Simulation summary

## Sn2Pb2S2TeSe (Pm), +2.4% [100] uniaxial strain, lateral dimensions fixed
rVV10 results
remark: without LO-TO splitting
maximum zone-center phonon frequency (no LO-TO splitting): 243 cm-1

## CaY3Pt4Cd2 (C2)
r²SCAN results
cell volume per atom: 21.8 A^3/atom

## LaSe2 (lanthanum diselenide) (Immm)
GGA-PBEsol results
E_form: -1.69 eV atom⁻¹

## RbY2InS4 (P-6m2)
LDA results
E_form: -1.82 eV atom⁻¹

## TaCuSn (P63/mmc)
HSE06 results
lowest optical phonon frequency at Γ (imaginary shown as negative): 69.17 cm-1

## LuScO2S (P4mm)
r²SCAN results
remark: doubtful
harmonic mean of the directional hole effective masses: 1.024 mₑ

## Y2SnAlC (P4/mmm)
HSE06 results
E_form: -0.58 eV atom⁻¹

## Al6P5As (C222), under uniaxial strain of +0.8% in the [010] direction
r²SCAN results
remark: without LO-TO splitting
maximum zone-center phonon frequency (no LO-TO splitting): 455 cm-1

## Sr2NbO4 (I4/mmm)
GGA-PBEsol results
remark: without LO-TO splitting
maximum zone-center phonon frequency (no LO-TO splitting): 635 cm-1

## GaAl6P2As5 (R3m)
PET-OMat-S (machine-learned potential) results
remark: without LO-TO splitting
maximum zone-center phonon frequency (no LO-TO splitting): 431 cm-1

## CaMg3O4 (Cmmm)
GGA-PBEsol results
θ_D from the mean sound velocity: 816.5 K

## PtNi2Co3 (P4/mmm)
PET-OMat-S (machine-learned potential) results
E_form: 0.01 eV atom⁻¹

## LaScRhSi2 (I-4m2)
r²SCAN results
E_form: -0.97 eV atom⁻¹

## Cd3S2Te (Imm2)
GGA-PBEsol results
remark: without LO-TO splitting
maximum zone-center phonon frequency (no LO-TO splitting): 280 cm-1

## B2 AuMg
SOGGA results
remark: without LO-TO splitting
maximum zone-center phonon frequency (no LO-TO splitting): 215 cm-1

## InAl7As5P3 (R3m)
GGA-PBEsol results
average electron effective mass: 0.33 mₑ

## Sn9Si (R3m)
r²SCAN results
unit-cell parameter a: 4.569 Å
c: 55.94 Å
crystal density: 5.402 g cm⁻³
mean nearest-neighbor separation: 2.767 Å
minimum first-shell distance around Sn: 2.612 Å
d_max from Sn to its first coordination shell: 2.850 Å

## ScAu2Sb (P4/mmm)
OFR2 results
E_form: -0.52 eV atom⁻¹

## TiVSeTe3 (P3m1)
SOGGA results
magnetic moment: 0.15 μ_B/atom

## Pb3CdSe2Te2 (R-3m)
HSE03 results
calculated lowest direct band-gap energy E_dir: 1.074 eV
harmonic mean of the directional hole effective masses: 0.330 mₑ

## Ca6Te2Se3 (C2/m)
GGA-PBEsol results
E_form: -1.66 eV atom⁻¹

## Ba2NaIn (Fm-3m)
LDA results
calculated band gap: 0.00 eV

## NaFeO3 (R-3)
LDA results
largest local spin magnetic moment μ_spin: 2.224 Bohr magnetons

## Pd2Sn3 (P-3m1)
r²SCAN results
cell volume per atom: 21.5 A^3/atom

## Sr5Ca3Ru2N8 (P1)
SevenNet-0 (machine-learned potential) results
bulk modulus: 42 GPa

## In3Al2PSb4 (R3m), (0001) plane strained biaxially by +3%
r²SCAN results
cell volume per atom: 32.2 A^3/atom

## BaZrSe3 (barium zirconium selenide) (Cmmm), lattice fixed to that of BaZrS3
GGA-PBEsol results
lowest optical phonon frequency at Γ (imaginary shown as negative): -52.58 cm-1

## vulcanite copper monotelluride
HSE06+D3(BJ) results
average v_F: 8.600 10⁵ m/s

## Cs2RbAsF6 (Fm-3m)
PET-MAD-S 1.6 (machine-learned potential) results
cell volume per atom: 20.9 A^3/atom

## LaNiBi (P63/mmc)
PET-OMat-S (machine-learned potential) results
bulk modulus: 71 GPa

## C15 NbCr2, under uniaxial strain of +0.8% in the [001] direction
PET-OMat-S (machine-learned potential) results
E_strained − E_unstrained: 0.399 meV/atom
axial stress under uniaxial loading (tensile positive): 1.200 GPa

## CuAgZnSnS4 (I-4)
MS1 results
cell volume per atom: 21.6 A^3/atom